DFT results

amorphous SiO2 surface with 4.1 OH groups per nm², gain peak (mostly the bend of OH bonded to Si) in the infrared difference spectrum (after less before, reacting groups only, field normal to the surface, 20 cm-1 line width) of the step O-H* + Si(nPr)(OMe)3 → O-Si(nPr)(OMe)2* + MeOH, cell area 1.5 nm² | r²SCAN+rVV10 (remark: such values missed their lab check in r2SCAN+rVV10; one small patch, and a learned potential made the glass; the product may have lower forms) | harmonic wavenumber 1064 cm⁻¹
bare Si(001) slab with the (2×1) reconstruction, band of the symmetric Si-H stretch of SiH2 bonded to two Si (one mode per cell) at the reacting site after the step SiH2(g) → SiH2* (at the two atoms of one dimer (bare Si and bare Si)), cell area 2.4 nm² | GGA-PBEsol (remark: the product may have lower forms) | harmonic wavenumber 2120 cm⁻¹